Calculated properties

At the PBEsol level, dinickel boride (space group Pnma) shows an E_f of -0.3 eV per atom. When Ni2B (tetragonal, I4/mcm) is measured, the formation enthalpy is -63.8 kJ/mol (298 K). At the PBEsol level, Ag8In (space group I4/mmm) shows an E_f of 0.0 eV per atom. According to r2SCAN+rVV10, V4CrMn (space group P4/mmm) has an E_f of -0.1 eV per atom. According to LDA, Ge4SSe3 (space group P21/m) (remark: doubtful: it includes the strain energy of another functional's geometry) has an E_f of -0.2 eV per atom. At the PBEsol level, Co8PdPtNi4 (space group Pm) shows an E_f of 0.1 eV per atom. At the PET-OMat-S (machine-learned potential) level, Pt2Ni3Cu2Al7 (space group Amm2) shows an E_f of -0.6 eV per atom. According to PET-OMAD-S (machine-learned potential), RbIn4I5 (space group I4/m) has an E_f of -0.7 eV per atom. According to TM, Pu2Pt2In (space group P4/mbm) (remark: not the ground state; doubtful: it includes the strain energy of another functional's geometry) has an E_f of -0.8 eV per atom. At the AM05 level, Ta4TiWMo10 (space group Cmmm) (remark: doubtful: it includes the strain energy of another functional's geometry) shows an E_f of -0.1 eV per atom. According to r2SCAN, Nb3Ni5Sb5 (space group C2) has an E_f of -0.4 eV per atom. According to MACE-MPA-0 (machine-learned potential), RuCo2Cu (space group I-4m2) has an E_f of 0.2 eV per atom. According to PBEsol, americium(II) iodide (space group P21/c) has an E_f of -1.6 eV per atom.